crystal & symmetry & case & functional & remark & result \\
\hline
rhombohedral ordered W1.5Mo1.5Al & R32 & (10-10) face, 6.0 Å thick film & HSE06 & - & electron work function 4.4 eV \\
ScGeTe3 & P21/m & sheet, 1 layer & r2SCAN+rVV10 & - & energy of cleavage 0.3 J/m² \\
hexagonal cesium magnesium iodide (CsMgI3) & P63/mmc & (10-10) face, 7.0 Å thick film & r2SCAN+D4 & doubtful: it includes the strain energy of another functional's geometry & γ_surf 0.1 J/m² \\
hexagonal LaRh6Ge4 (lanthanum rhodium germanide) & P-6m2 & Si_Ge center (9-fold site), with 12.5% silicon & r2SCAN & - & mean density of states in a window of roughly ±0.4 eV centred on E_F 0.382 states/eV per atom \\